Simulation summary

When V5Cr3 [P4/mmm] is calculated with SevenNet-l3i5 (machine-learned potential), the formation energy is -0.13 eV per atom.

When ScNi8P2 [C2/m] is calculated with PBEsol, the formation energy is -0.56 eV per atom.

When InGa2TeSSe [Cm] is calculated with rev-vdW-DF2, the formation energy is -0.46 eV per atom.

When LiMgBN2 [I-4m2] is calculated with rMS-RPBEl (remark: doubtful: it includes the strain energy of another functional's geometry), the formation energy is -0.84 eV per atom.

We ran MS1 on LaTaO4 [P2/c] and found that its formation energy is -3.36 eV per atom.

We ran r2SCAN on Nb4CoPtAl6 [P-3m1] and found that its formation energy is -0.63 eV per atom.

We ran r2SCAN on Ir3Co4 [R3m] (remark: doubtful) and found that its formation energy is 0.06 eV per atom.

When LiSnS2 [R-3m] is calculated with PBEsol, the formation energy is -0.79 eV per atom.